PBE predicts that a 2D sheet of In3GaTe4 (biaxially strained in plane by -3%) (remark: doubtful) has a CBM depth below vacuum of 3.91 eV.
GFN1-xTB (tight binding) gives Sn2GeSi2 [R3m, #160] (-2% isotropic strain within the (0001) plane) an atomic volume of 26.0 Å3/atom.
PBEsol predicts that Ca2HfVO6 [P4/mmm] (remark: doubtful) has a maximum atom-resolved spin moment of 0.501 μ_B.
Stillinger-Weber (force field) gives HgZnSSe [P3m1] (+0.8% biaxial strain in the (0001) plane) an atomic volume of 24.1 Å3/atom.
BLYP gives BaAl4 [I4/mmm, #139] (uniaxially strained by -1.5% along [001]) an atomic volume of 25.4 Å3/atom.
LAK predicts that MgGeNP [P3m1, #156] ([11-20] axis strained by +2%, remaining dimensions unchanged) has a CBM effective mass of 0.33 m₀.
r2SCAN gives cubic perovskite cesium magnesium fluoride (uniaxially strained by +1.5% along [111]) a harmonic mean of the directional hole effective masses of 1.309 m₀.
PBE predicts that GeSi5 [C2/m] (+1.2% biaxial strain in the (100) plane) has a calculated minimum direct energy gap of 0.424 eV.